Relaxed structures from a DFT study of these cases:
- the C-S pair (interstitial C and S on Mo's site) in Mo (Im-3m); 108-site supercell
- interstitial C in Mo (Im-3m); 108-site supercell
- S on Mo's site in Mo (Im-3m); 108-site supercell

They can include metastable forms, forms that only their symmetry keeps from distorting, and reference structures, such as a clean host or a free molecule. Many lattices were held, and may come from another functional. Learned potentials proposed many of the starting structures, and made any amorphous part.

A supercell with interstitial C and S in place of Mo (1 C, 107 Mo and 1 S atoms), relaxed in r2SCAN:
109
Lattice="0 -9.4647 -9.4647 9.4647 -9.4647 0 -9.4647 -9.4647 0" pbc="T T T"
Mo -3.163 -22.084 -9.46
Mo -6.31 -18.938 -9.46
Mo 3.144 -12.632 -9.458
Mo -3.16 -18.935 -9.437
Mo 0.005 -18.932 -9.44
Mo -3.156 -15.769 -9.439
Mo 0.016 -15.76 -9.442
Mo 3.17 -15.79 -9.448
Mo -0.013 -12.606 -9.45
Mo 7.908 -17.332 -8.247
Mo -1.575 -23.652 -7.914
Mo 1.582 -23.657 -7.898
Mo -4.739 -20.513 -7.881
Mo -1.577 -20.513 -7.878
Mo 1.578 -20.517 -7.888
Mo 4.711 -20.526 -7.906
Mo -4.738 -17.351 -7.878
Mo 4.759 -17.389 -7.894
Mo -7.876 -17.349 -7.914
Mo -1.575 -17.35 -7.856
Mo 1.585 -17.35 -7.881
Mo -4.742 -14.197 -7.888
Mo -1.575 -14.188 -7.881
Mo 1.584 -14.191 -7.873
Mo 4.734 -14.206 -7.885
Mo -1.616 -11.012 -7.892
Mo 1.569 -11.041 -7.886
Mo -0.005 -22.097 -6.31
Mo -3.161 -18.936 -6.31
Mo 0.011 -18.936 -6.31
Mo 3.122 -18.918 -6.31
Mo -9.459 -15.769 -6.31
Mo -6.322 -15.779 -6.31
Mo -3.161 -15.764 -6.31
Mo 0.01 -15.764 -6.31
Mo 3.193 -15.791 -6.31
Mo 6.378 -15.82 -6.31
Mo -3.148 -12.654 -6.31
Mo -6.326 -12.636 -6.31
Mo -0.016 -12.581 -6.31
Mo 3.149 -12.625 -6.31
Mo 6.305 -12.648 -6.31
S -3.45 -9.829 -6.31
Mo 3.128 -9.47 -6.31
Mo -0.036 -9.392 -6.31
C -1.509 -7.823 -6.31
Mo -1.575 -17.35 -4.763
Mo -1.577 -20.513 -4.741
Mo 1.578 -20.517 -4.731
Mo -4.738 -17.351 -4.742
Mo 4.759 -17.389 -4.725
Mo 1.585 -17.35 -4.739
Mo -7.882 -14.192 -4.722
Mo -4.742 -14.197 -4.731
Mo -1.575 -14.188 -4.738
Mo 1.584 -14.191 -4.747
Mo 4.734 -14.206 -4.734
Mo 7.89 -14.187 -4.705
Mo -4.754 -11.062 -4.714
Mo -1.616 -11.012 -4.728
Mo 1.569 -11.041 -4.734
Mo 4.726 -11.048 -4.738
Mo 1.589 -7.885 -4.705
Mo -1.557 -7.867 -4.372
Mo -3.16 -18.935 -3.183
Mo 0.005 -18.932 -3.18
Mo -3.156 -15.769 -3.18
Mo 0.016 -15.76 -3.178
Mo 3.17 -15.79 -3.172
Mo -3.161 -12.617 -3.153
Mo -0.013 -12.606 -3.17
Mo 3.144 -12.632 -3.161
Mo 6.301 -12.62 -3.16
Mo -6.307 -9.471 -3.154
Mo 3.155 -9.474 -3.16
Mo -6.323 -12.632 -3.137
Mo 0.023 -9.49 -3.106
Mo -3.18 -6.286 -3.106
Mo 0.027 -6.283 -3.106
Mo 3.154 -6.308 -3.148
Mo 0.001 -3.156 -3.149
Mo -3.164 -9.471 -3.049
Mo -1.566 -17.34 -1.695
Mo 1.59 -17.351 -1.603
Mo -4.734 -14.195 -1.58
Mo -1.577 -14.185 -1.602
Mo 1.587 -14.187 -1.595
Mo 4.731 -14.195 -1.575
Mo -4.745 -11.055 -1.566
Mo 4.72 -11.055 -1.589
Mo -7.885 -11.043 -1.58
Mo -1.577 -11.046 -1.554
Mo 1.58 -11.043 -1.575
Mo 7.888 -11.046 -1.601
Mo -4.736 -7.886 -1.552
Mo 1.59 -7.886 -1.552
Mo 4.729 -7.886 -1.603
Mo -1.577 -4.72 -1.552
Mo 1.587 -4.722 -1.56
Mo -1.566 -7.875 -1.46
Mo 6.3 -9.471 -0.106
Mo -3.18 -15.751 -0.049
Mo 3.154 -15.773 -0.007
Mo 0.027 -15.748 -0.049
Mo 0.001 -12.621 -0.006
Mo 3.141 -12.632 -0.018
Mo 6.304 -12.617 -0.002
Mo -9.441 -9.49 -0.049
Mo 3.158 -9.471 -0.001

A supercell with interstitial C and S in place of Mo (1 C, 107 Mo and 1 S atoms), relaxed in r2SCAN:
109
Lattice="0 -9.4647 -9.4647 9.4647 -9.4647 0 -9.4647 -9.4647 0" pbc="T T T"
Mo -3.16 -22.085 -9.461
Mo 0.005 -22.081 -9.462
Mo -6.303 -18.938 -9.463
Mo -6.303 -15.766 -9.463
Mo -3.16 -12.619 -9.461
Mo 0.005 -12.622 -9.462
Mo -3.159 -18.932 -9.437
Mo 0.001 -18.936 -9.43
Mo -3.159 -15.772 -9.437
Mo 0.001 -15.768 -9.43
Mo 7.885 -17.352 -8.237
Mo -7.905 -17.352 -7.967
Mo -1.56 -23.677 -7.895
Mo 1.583 -23.664 -7.89
Mo -4.735 -20.514 -7.882
Mo -1.58 -20.525 -7.885
Mo 1.587 -20.511 -7.882
Mo 4.746 -20.507 -7.893
Mo -4.748 -17.352 -7.877
Mo -1.578 -17.352 -7.856
Mo 1.588 -17.352 -7.887
Mo 4.738 -17.352 -7.908
Mo -4.735 -14.19 -7.882
Mo -1.58 -14.179 -7.885
Mo 1.587 -14.193 -7.882
Mo 4.746 -14.197 -7.893
Mo -1.56 -11.027 -7.895
Mo 1.583 -11.04 -7.89
Mo 0 -22.098 -6.313
Mo -3.162 -18.942 -6.314
Mo 0.007 -18.936 -6.308
Mo 3.178 -18.928 -6.312
Mo -6.341 -15.788 -6.305
Mo -3.162 -15.762 -6.314
Mo 0.007 -15.768 -6.308
Mo 3.178 -15.776 -6.312
Mo 6.356 -15.808 -6.31
Mo -6.303 -12.622 -6.314
Mo -3.148 -12.596 -6.306
Mo 0 -12.606 -6.313
Mo 3.162 -12.617 -6.314
Mo 6.317 -12.643 -6.306
Mo 3.123 -9.452 -6.305
Mo -3.109 -9.431 -6.31
Mo -0.007 -9.44 -6.314
C -1.504 -7.887 -6.281
Mo -0.007 -6.335 -6.314
Mo -1.582 -17.352 -4.76
S 1.869 -7.887 -4.783
Mo -1.579 -20.516 -4.74
Mo 1.584 -20.516 -4.741
Mo -4.691 -17.352 -4.74
Mo 1.59 -17.352 -4.744
Mo 4.742 -17.352 -4.71
Mo -7.903 -14.166 -4.729
Mo -4.743 -14.195 -4.738
Mo -1.579 -14.188 -4.74
Mo 1.584 -14.187 -4.741
Mo 4.737 -14.2 -4.735
Mo 7.894 -14.207 -4.705
Mo 1.562 -11.073 -4.729
Mo -4.728 -11.039 -4.735
Mo -1.57 -11.032 -4.705
Mo 4.722 -11.045 -4.738
Mo -1.611 -7.887 -4.339
Mo 0 -22.074 -3.153
Mo -3.162 -18.938 -3.176
Mo 0 -18.932 -3.182
Mo 3.149 -18.934 -3.158
Mo -3.162 -15.766 -3.176
Mo 0 -15.772 -3.182
Mo 3.149 -15.77 -3.158
Mo -6.306 -12.622 -3.153
Mo -3.157 -12.623 -3.159
Mo 0 -12.63 -3.153
Mo 3.158 -12.617 -3.153
Mo 6.307 -12.616 -3.159
Mo 3.135 -9.452 -3.178
Mo 3.135 -6.323 -3.178
Mo 6.271 -15.742 -3.091
Mo -3.194 -9.497 -3.091
Mo 0.022 -9.497 -3.089
Mo 0.022 -6.278 -3.089
Mo -1.581 -17.352 -1.685
Mo 1.583 -17.352 -1.599
Mo -4.745 -14.194 -1.59
Mo -1.585 -14.183 -1.591
Mo 1.587 -14.188 -1.59
Mo 4.733 -14.181 -1.562
Mo -7.878 -11.051 -1.59
Mo -4.732 -11.058 -1.562
Mo 7.88 -11.056 -1.591
Mo -1.568 -11.038 -1.563
Mo 1.582 -11.044 -1.573
Mo 4.719 -11.045 -1.59
Mo -4.743 -7.887 -1.554
Mo 4.714 -7.887 -1.605
Mo -1.568 -4.736 -1.563
Mo 1.582 -4.73 -1.573
Mo -1.58 -7.887 -1.46
Mo 1.557 -7.887 -1.534
Mo 0.023 -18.96 -0.06
Mo -3.183 -15.752 -0.054
Mo 0.023 -15.744 -0.06
Mo 6.281 -9.488 -0.054
Mo 3.151 -12.618 0
Mo 3.154 -9.47 -0.002
Mo 3.154 -6.305 -0.002
Mo 3.151 -3.157 0

A supercell with interstitial C and S in place of Mo (1 C, 107 Mo and 1 S atoms), relaxed in r2SCAN:
109
Lattice="0 -9.4647 -9.4647 9.4647 -9.4647 0 -9.4647 -9.4647 0" pbc="T T T"
Mo -3.121 -22.1 -9.458
Mo 3.16 -22.076 -9.463
Mo 6.325 -18.951 -9.461
C 4.897 -15.769 -9.461
Mo 3.142 -12.624 -9.463
Mo 6.824 -16.1 -9.125
Mo 1.596 -23.647 -7.883
Mo -4.735 -20.521 -7.89
Mo -1.581 -20.489 -7.888
Mo 1.573 -20.505 -7.894
Mo 4.718 -20.49 -7.884
Mo -4.744 -17.355 -7.885
Mo 1.526 -17.368 -7.874
Mo -7.854 -17.317 -7.904
Mo -1.604 -17.348 -7.893
Mo 4.639 -17.319 -7.902
Mo -4.734 -14.188 -7.881
Mo -1.597 -14.185 -7.888
Mo 1.541 -14.171 -7.868
Mo 4.763 -14.24 -7.931
Mo -1.589 -11.088 -7.904
Mo 1.574 -11.029 -7.892
Mo -1.513 -23.573 -7.843
S 7.898 -17.766 -7.817
Mo 0.007 -22.062 -6.307
Mo -3.172 -18.93 -6.307
Mo -0.015 -18.926 -6.312
Mo 3.137 -18.939 -6.303
Mo 6.299 -18.92 -6.32
Mo -9.452 -15.767 -6.315
Mo -6.301 -15.771 -6.303
Mo -3.166 -15.771 -6.299
Mo -0.022 -15.765 -6.312
Mo 3.12 -15.765 -6.305
Mo 6.312 -15.779 -6.274
Mo -6.311 -12.619 -6.302
Mo -3.166 -12.614 -6.3
Mo -0.007 -12.604 -6.301
Mo 3.155 -12.614 -6.314
Mo 6.306 -12.612 -6.303
Mo 3.145 -9.466 -6.309
Mo -0.015 -9.445 -6.324
Mo -1.581 -17.352 -4.751
Mo 4.723 -17.355 -4.751
Mo 4.736 -14.203 -4.759
Mo -1.582 -20.5 -4.739
Mo 1.582 -20.512 -4.731
Mo -4.736 -17.351 -4.716
Mo 1.573 -17.35 -4.734
Mo -7.897 -14.205 -4.748
Mo -4.739 -14.196 -4.711
Mo -1.58 -14.191 -4.736
Mo 1.581 -14.183 -4.727
Mo 7.887 -14.186 -4.732
Mo -4.736 -11.048 -4.724
Mo -1.581 -11.037 -4.735
Mo 1.579 -11.036 -4.735
Mo 4.724 -11.045 -4.733
Mo -1.588 -7.855 -4.711
Mo 1.57 -7.88 -4.746
Mo -0.003 -22.075 -3.168
Mo 0.01 -18.937 -3.174
Mo 0.026 -15.763 -3.179
Mo 3.163 -15.775 -3.164
Mo 6.297 -15.772 -3.151
Mo 0.001 -12.618 -3.155
Mo 3.156 -12.61 -3.164
Mo 6.308 -12.615 -3.162
Mo -6.309 -9.47 -3.157
Mo -3.166 -9.475 -3.164
Mo -0.008 -9.472 -3.171
Mo 3.153 -9.457 -3.161
Mo 6.304 -9.472 -3.157
Mo -0.016 -6.306 -3.157
Mo 3.14 -6.309 -3.153
Mo -3.124 -15.778 -3.145
Mo -6.295 -12.627 -3.146
Mo -3.141 -12.631 -3.142
Mo -1.512 -17.375 -1.686
Mo 1.597 -17.358 -1.59
Mo -1.556 -14.2 -1.573
Mo 1.595 -14.197 -1.578
Mo 4.727 -14.182 -1.595
Mo -4.736 -11.065 -1.579
Mo -7.885 -11.036 -1.581
Mo -1.581 -11.04 -1.582
Mo 1.578 -11.048 -1.592
Mo 4.727 -11.02 -1.58
Mo 7.888 -11.045 -1.593
Mo -4.735 -7.896 -1.586
Mo -1.598 -7.889 -1.593
Mo 1.542 -7.908 -1.604
Mo -1.595 -4.728 -1.583
Mo 1.543 -4.706 -1.608
Mo -4.705 -14.243 -1.53
Mo 4.764 -7.839 -1.528
Mo 0.002 -18.92 -0.007
Mo 0.105 -15.742 -0.042
Mo 0.025 -12.601 -0.009
Mo 6.297 -12.618 -0.005
Mo -6.309 -9.475 -0.005
Mo -3.167 -9.476 -0.004
Mo -0.02 -9.463 -0.009
Mo 3.13 -9.469 -0.01
Mo -6.279 -6.306 -0.005
Mo -3.176 -6.31 0
Mo -0.081 -6.306 -0.003
Mo 2.876 -6.304 -0.007
Mo -0.013 -3.15 -0.007

A supercell with interstitial C and S in place of Mo (1 C, 107 Mo and 1 S atoms), relaxed in r2SCAN:
109
Lattice="0 -9.4647 -9.4647 9.4647 -9.4647 0 -9.4647 -9.4647 0" pbc="T T T"
Mo -3.167 -18.942 -9.45
Mo 0.012 -18.942 -9.45
Mo -3.167 -15.762 -9.45
Mo 0.012 -15.762 -9.45
Mo 7.887 -17.352 -8.033
Mo -1.577 -23.66 -7.896
Mo 1.573 -23.666 -7.884
Mo -4.739 -20.514 -7.886
Mo -1.577 -20.509 -7.882
Mo 1.584 -20.514 -7.886
Mo 4.736 -20.503 -7.884
Mo -7.886 -17.352 -7.896
Mo -4.735 -17.352 -7.882
Mo -1.577 -17.352 -7.876
Mo 1.58 -17.352 -7.882
Mo 4.731 -17.352 -7.896
Mo -4.739 -14.19 -7.886
Mo -1.577 -14.195 -7.882
Mo 1.584 -14.19 -7.886
Mo 4.736 -14.201 -7.884
Mo -1.577 -11.044 -7.896
Mo 1.573 -11.038 -7.884
Mo 0.005 -22.088 -6.314
Mo -3.158 -18.932 -6.307
Mo 0.003 -18.932 -6.307
Mo 3.159 -18.934 -6.314
Mo -6.314 -15.77 -6.314
Mo -3.158 -15.772 -6.307
Mo 0.003 -15.772 -6.307
Mo 3.159 -15.77 -6.314
Mo 6.336 -15.801 -6.288
Mo -6.31 -12.62 -6.309
Mo -3.16 -12.616 -6.314
Mo 0.005 -12.616 -6.314
Mo 3.155 -12.62 -6.309
Mo 6.305 -12.624 -6.314
Mo 3.151 -9.47 -6.314
Mo -3.129 -9.438 -6.288
Mo -0.026 -9.438 -6.288
Mo -0.026 -6.336 -6.288
C -1.577 -7.887 -5.9
Mo -1.577 -20.51 -4.733
Mo 1.58 -20.509 -4.732
Mo -4.735 -17.352 -4.733
Mo -1.577 -17.352 -4.741
Mo 1.581 -17.352 -4.733
Mo 4.675 -17.352 -4.74
Mo -7.891 -14.201 -4.732
Mo -4.735 -14.195 -4.732
Mo -1.577 -14.194 -4.733
Mo 1.58 -14.195 -4.732
Mo 4.736 -14.201 -4.732
Mo 7.887 -14.14 -4.74
Mo -1.577 -11.1 -4.74
Mo -4.729 -11.039 -4.732
Mo 1.574 -11.039 -4.732
Mo 4.73 -11.045 -4.732
Mo 1.635 -7.887 -4.74
S -1.577 -7.887 -4.127
Mo 0.003 -18.933 -3.161
Mo -3.158 -15.771 -3.161
Mo 0.003 -15.771 -3.161
Mo 3.16 -15.768 -3.151
Mo -6.31 -12.62 -3.157
Mo -3.161 -12.614 -3.151
Mo 0.006 -12.614 -3.151
Mo 3.155 -12.62 -3.157
Mo 6.304 -12.625 -3.151
Mo -6.305 -9.471 -3.151
Mo 3.15 -9.471 -3.151
Mo 6.307 -9.468 -3.161
Mo -3.136 -9.446 -3.169
Mo -0.019 -9.446 -3.169
Mo -3.136 -6.329 -3.169
Mo -0.019 -6.329 -3.169
Mo 3.15 -6.304 -3.151
Mo 0.006 -3.16 -3.151
Mo -1.577 -17.352 -1.614
Mo 1.579 -17.352 -1.583
Mo -4.736 -14.193 -1.577
Mo -1.577 -14.195 -1.583
Mo 1.581 -14.193 -1.577
Mo 4.728 -14.193 -1.571
Mo -7.883 -11.046 -1.577
Mo -4.737 -11.047 -1.571
Mo -1.577 -11.04 -1.569
Mo 1.582 -11.047 -1.571
Mo 4.729 -11.046 -1.577
Mo 7.887 -11.044 -1.583
Mo -4.73 -7.887 -1.569
Mo 1.575 -7.887 -1.569
Mo 4.73 -7.887 -1.583
Mo -1.577 -4.734 -1.569
Mo 1.582 -4.728 -1.571
Mo -1.577 -7.887 -1.425
Mo -3.162 -15.767 -0.015
Mo 0.007 -15.767 -0.015
Mo -3.154 -12.621 0
Mo 0 -12.621 0
Mo 3.155 -12.62 0
Mo -9.457 -9.472 -0.015
Mo -6.311 -9.464 0
Mo 3.157 -9.464 0
Mo 6.303 -9.472 -0.015
Mo -6.311 -6.31 0
Mo 3.157 -6.31 0
Mo -3.154 -3.153 0
Mo 0 -3.153 0
Mo 3.155 -3.155 0
